First-principles data

Ba2Cu(PO4)2 in C2/m, (001) surface, outermost layer O, subsurface O and Ba / r²SCAN / change in distance of the outermost O atoms from the slab midplane on relaxation: -0.04 Å
Sc6N5 in C2/m, (131) surface, outermost layer Sc6N5, subsurface Sc6N5 / r²SCAN / change in distance of the outermost Sc atoms from the slab midplane on relaxation: -0.05 Å / change in distance of the outermost N atoms from the slab midplane on relaxation: -0.04 Å
Sr3AlO4F in I4/mcm, (112) surface, ending in half a plane of Sr4O2 over 2 O / r²SCAN / change in distance of the outermost O atoms from the slab midplane on relaxation: -0.30 Å
Sc4AsTe4 in C2/m, (31-2) surface, outermost layer Sc, subsurface Sc2AsTe4 / r²SCAN+rVV10 / change in distance of the outermost Sc atoms from the slab midplane on relaxation: -0.28 Å
tetragonal perovskite TiSnO3, (110) surface, outermost layer half a layer of O, subsurface TiSnO / r²SCAN / change in distance of the outermost O atoms from the slab midplane on relaxation: -0.12 Å
C3H4KN3OS3 in P-1, (101) surface, outermost layer KH, subsurface 2 O, S, H and KC6H6N5S2 / r²SCAN+rVV10 / change in distance of the outermost H atoms from the slab midplane on relaxation: -0.20 Å / change in distance of the outermost K atoms from the slab midplane on relaxation: -0.23 Å
La2Rh2In in P4/mbm, (201) surface, outermost layer Rh, subsurface La / r²SCAN / change in distance of the outermost Rh atoms from the slab midplane on relaxation: -0.46 Å
NbO-type molybdenum mononitride, (110) surface, outermost layer half a layer of Mo2N2, subsurface MoN / r²SCAN / change in distance of the outermost Mo atoms from the slab midplane on relaxation: -0.27 Å / change in distance of the outermost N atoms from the slab midplane on relaxation: 0.11 Å
BaIr2B2 in I4/mmm, (103) surface, outermost layer Ir, subsurface B / r²SCAN / change in distance of the outermost Ir atoms from the slab midplane on relaxation: -0.43 Å
Ca3SiO in Pm-3m, (100) surface, outermost layer half a layer of Ca2O, subsurface CaSi / r²SCAN (remark: The ionisation energy lies outside the usual range, so it may be wrong) / change in distance of the outermost O atoms from the slab midplane on relaxation: -0.15 Å
Rh2Sn in Pnma, (100) surface, outermost layer Rh, subsurface Rh / r²SCAN / change in distance of the outermost Rh atoms from the slab midplane on relaxation: -0.47 Å
Zr2NiAl3 in R-3m, (01-12) surface, outermost layer half a layer of Al, subsurface Zr / r²SCAN / change in distance of the outermost Al atoms from the slab midplane on relaxation: -0.12 Å
potassium hexahydroxoplumbate(IV) in R-3, (0001) surface, outermost layer 3 H, subsurface 3 O / r²SCAN / change in distance of the outermost H atoms from the slab midplane on relaxation: 0.13 Å
Ag3SbO4 in P4122, (110) surface, outermost layer AgO, subsurface SbO2 / r²SCAN / change in distance of the outermost O atoms from the slab midplane on relaxation: 1.05 Å / change in distance of the outermost Ag atoms from the slab midplane on relaxation: -0.50 Å
ZrMo2O8 in Pmn21, (110) surface, ending in O over O, O and Mo / r²SCAN / change in distance of the outermost O atoms from the slab midplane on relaxation: 0.06 Å
Ba3Bi2O7 in I4/mmm, (110) surface, outermost layer half a layer of O, subsurface Ba3Bi2O3 / r²SCAN / change in distance of the outermost O atoms from the slab midplane on relaxation: -0.64 Å